GGA-PBEsol predicts that the neutral Vac_{Tl} defect (5-fold site) in Tl₃Fr₂I₅ (C2/m, no. 12) (vs. pure elements, 30 atoms/cell) has a formation energy of 1.57 eV. rMS-RPBEl gives the neutral Csᵢ defect in HgRbCsF₆ (P3m1, no. 156) (vs. pure elements, 27 atoms/cell) (remark: doubtful: it includes the strain energy of another functional's geometry) a formation energy of -1.06 eV.